Hg2Cd2SSeTe2 [Cmm2] | TASK | computed band gap: 0.74 eV
Pt2Sn3S8Se2 [P3m1], -0.5% uniaxial strain along [11-20] | optPBE-vdW | strain energy: 0.220 meV per atom | tension-positive uniaxial stress: -0.584 GPa
Nb-Al compound Nb3Al5 [Pmmm] | MACE-MPA-0 (machine-learned potential) | heat of formation: -0.32 eV/atom
gallium aluminum phosphide Ga2Al3P5 [C2] | PET-OMAD-S (machine-learned potential) | bulk modulus B_0: 81 GPa
Ta2MoAlN2 [P4/nmm] | PET-MAD-S 1.6 (machine-learned potential) | heat of formation: -0.78 eV/atom
Ru-Cd-Al compound Ru3CdAl4 [Pmmm] | TM | average DOS within approximately ±0.2 eV of the Fermi level: 0.309 states/eV per atom
Ru-Ni-Al compound Ru2NiAl3 [P-3m1], +4.5% biaxial strain in the (0001) plane | DFT-LDA | min. optical phonon freq. at Γ (imag. as negative): 154.5 1/cm
cesium aluminum hydride CsAlH4 [F-43m] | hybrid DFT (HSE06) (remark: without LO-TO splitting) | top zone-centre optical mode: 1798 1/cm
CaAu3SnGe [P-6m2] | hybrid DFT (HSE06) | min. optical phonon freq. at Γ (imag. as negative): -29.39 1/cm
Zr-Pd-Ag compound Zr2Pd3Ag [P4mm] | MACE-MPA-0 (machine-learned potential) | min. optical phonon freq. at Γ (imag. as negative): 84.22 1/cm
Ga2PSb [R3m] | DFT (PBEsol) (remark: without LO-TO splitting) | top zone-centre optical mode: 342 1/cm
NiYSiN [P4/nmm] | SevenNet-l3i5 (machine-learned potential) | bulk modulus B_0: 148 GPa
Mg-Zr-Pd-Cu compound MgZrPdCu [F-43m] | HSEsol+SOC | average DOS within approximately ±0.2 eV of the Fermi level: 0.683 states/eV per atom | average Fermi velocity: 4.579 10⁵ m/s
AlGa4N2As3 [R3m], +0.5% biaxial strain in the (0001) plane | DFT (r2SCAN) (remark: without LO-TO splitting) | top zone-centre optical mode: 691 1/cm
Cd4Zn3S5Te2 [R3m], at 4.5 GPa | r2SCAN+D3(BJ) | average volume per atom: 23.2 A^3/atom
MnGeN2 [P6_3/mmc] | DFT (PBEsol) | C13: 125.3 GPa | C33: 515.3 GPa | C44: 101.4 GPa | maximum atom-resolved spin moment: 2.182 Bohr magnetons | polycrystalline Poisson's ratio ν (Hill average): 0.256 | polycrystalline longitudinal elastic wave velocity v_l: 7.125 km/s; vs observed: MnGeN2 (phase not stated): ordered moment = 4.8 μB (for Mn, 4.2 K)